Computed values

Q: What does r²SCAN give for a neutral Ta-on-In antisite in wolframite InTaO4 (P2/c) (24-atom cell) (remark: doubtful: the moment doesn't fit the electron count, so bands are partly filled on this k-mesh)?
A: The total spin moment ms of the cell is 1.332 μ_B and the maximum spin magnetic moment on a single atom is 0.554 μ_B.